Computed values

Task: estimate the PBEsol result for a nanosheet of HfS<sub>2</sub> (uniaxial strain ε<sub>xx</sub> = +1%, x ∥ shortest lattice vector).
Answer: ionisation energy 6.29 eV

Q: What does PBE give for a sheet of Hf2TiSe6 (+1% uniaxial strain in its plane, at right angles to a shortest lattice vector)?
A: The ionisation energy is 5.21 eV.

Q: What does PBE give for a sheet of WMoSe4 (+4.5% biaxial strain in its plane)?
A: The ionisation energy is 5.30 eV.

Q: What does PBEsol give for a nanosheet of As<sub>2</sub>ScSbSe<sub>2</sub>Te<sub>4</sub> (remark: doubtful)?
A: The ionisation energy is 5.29 eV.

Q: What does r2SCAN give for a nanosheet of PtSe<sub>2</sub>?
A: The ionisation energy is 5.96 eV.

Q: What does PBE give for a sheet of BiSbS3?
A: The ionisation energy is 5.95 eV.

Task: estimate the HSE06@PBE result for a nanosheet of BiSbSeTe<sub>2</sub> (ε<sub>yy</sub> = +3.2%, other strain components zero, y in-plane and ⊥ shortest lattice vector) (remark: doubtful).
Answer: ionisation energy 5.60 eV

Q: What does LDA give for a nanosheet of ordered Hf<sub>0.5</sub>Zr<sub>0.5</sub>S<sub>2</sub> (biaxial strain ε<sub>∥</sub> = -1%)?
A: The ionisation energy is 6.44 eV.

Task: estimate the PBEsol result for a sheet of InGaSSe (-0.75% biaxial strain in its plane) (remark: doubtful).
Answer: ionisation energy 5.61 eV

Task: estimate the PBE result for a nanosheet of TiSn<sub>2</sub>S<sub>6</sub>.
Answer: ionisation energy 6.46 eV

Q: What does HSE06@PBE give for a nanosheet of NbS<sub>2</sub>Cl<sub>2</sub> (cell parameters taken from NbS<sub>2</sub>Br<sub>2</sub>)?
A: The ionisation energy is 6.04 eV.

Q: What does HSE06 give for a sheet of Hf4S5Se3?
A: The ionisation energy is 6.41 eV.

Task: estimate the PBE result for a nanosheet of InOCl.
Answer: ionisation energy 7.66 eV

Task: estimate the HSEsol result for a nanosheet of NiIBr (remark: doubtful).
Answer: ionisation energy 5.97 eV

Task: estimate the HSEsol result for a sheet of ZrSSe.
Answer: ionisation energy 6.30 eV

Q: What does SCAN give for a nanosheet of TiPt<sub>2</sub>S<sub>2</sub>Se<sub>4</sub> (uniaxially strained by +2% along a shortest lattice vector, transverse dimensions unchanged) (remark: doubtful)?
A: The ionisation energy is 5.95 eV.

Q: What does HSE06 give for a nanosheet of ZrPtSe<sub>2</sub>Te<sub>2</sub> (remark: doubtful)?
A: The ionisation energy is 5.19 eV.

Task: estimate the HSE06 result for a nanosheet of ordered W<sub>0.5</sub>Mo<sub>0.5</sub>S<sub>2</sub> (remark: doubtful: the k-points may have missed a band edge, or a crossing of bands).
Answer: ionisation energy 6.13 eV

Q: What does PBEsol give for a nanosheet of WCSe (biaxial strain ε<sub>∥</sub> = +3%)?
A: The ionisation energy is 4.27 eV.

Task: estimate the revPBE+D3(BJ) result for a nanosheet of ZnCl<sub>2</sub> (biaxial strain ε<sub>∥</sub> = +2%).
Answer: ionisation energy 7.84 eV

Task: estimate the PBEsol result for a sheet of SnPtSe4 (+2% biaxial strain in its plane).
Answer: ionisation energy 5.58 eV

Q: What does PBEsol give for a nanosheet of In<sub>3</sub>Al<sub>2</sub>GaSe<sub>4</sub>Te<sub>2</sub> (uniaxial strain ε<sub>xx</sub> = +1.5%, x ∥ shortest lattice vector)?
A: The ionisation energy is 5.68 eV.

Task: estimate the PBE0@PBE result for a nanosheet of SnS<sub>2</sub> (biaxial strain ε<sub>∥</sub> = +1.5%).
Answer: ionisation energy 7.76 eV

Task: estimate the PBEsol result for a nanosheet of WSTe (remark: doubtful).
Answer: ionisation energy 5.76 eV

Q: What does r²SCAN+rVV10 give for a nanosheet of HfZrSn<sub>2</sub>S<sub>8</sub>?
A: The ionisation energy is 6.94 eV.

Task: estimate the rSCAN result for a sheet of WSSe (+3% biaxial strain in its plane) (remark: doubtful).
Answer: ionisation energy 5.17 eV

Task: estimate the HSE06@PBE result for a nanosheet of CaSnO<sub>2</sub> (biaxial strain ε<sub>∥</sub> = -1.6%).
Answer: ionisation energy 4.42 eV

Q: What does HSE06@PBE give for a sheet of AgP2BiSe6 (+1.5% biaxial strain in its plane)?
A: The ionisation energy is 6.30 eV.

Task: estimate the LDA result for a nanosheet of CdCl<sub>2</sub>.
Answer: ionisation energy 7.98 eV

Task: estimate the MS2 result for a nanosheet of ordered HfS<sub>0.5</sub>Se<sub>1.5</sub>.
Answer: ionisation energy 5.76 eV

Q: What does LDA give for a sheet of MoSeTe (-1.2% biaxial strain in its plane) (remark: doubtful)?
A: The ionisation energy is 5.74 eV.

Q: What does SCAN give for a nanosheet of PbO?
A: The ionisation energy is 4.78 eV.